At the transition-state theory on optB88-vdW//r2SCAN+rVV10 level, the reaction O-H* + SiH3(nBu) → O-SiH2(nBu)* + H2 (SiH3(nBu) = butylsilane) on amorphous SiO2 with 4.1 OH per 100 Å² of surface (supercell area 1.45 nm², p_gas = 10 Pa) (remark: r2SCAN+rVV10 missed its lab check on sticking probabilities; one patch of a glass that a learned potential made; the slab has a lower form) shows a log10 of the site-normalized net reaction rate in s⁻¹ at 150 °C, with competing channels neglected of -8.1, a log10 of the site-normalized net reaction rate in s⁻¹ at 250 °C, with competing channels neglected of -7.0, a log10 of the site-normalized net reaction rate in s⁻¹ at 350 °C, with competing channels neglected of -6.1 and a log10 of the site-normalized net reaction rate in s⁻¹ at 450 °C, with competing channels neglected of -5.5.